DFT results

bare GaAs(110) surface, reaction AsH3(g) → AsH2* + H* (dissociative adsorption; AsH2 goes to the In atom and H to the As atom) at two bonded surface atoms (bare In and bare As), cell cross-section 1.35 nm² parallel to the surface | r2SCAN+rVV10 | length of the newly formed As-In bond in the product 2.61 Å | length of the newly formed H-As bond in the product 1.51 Å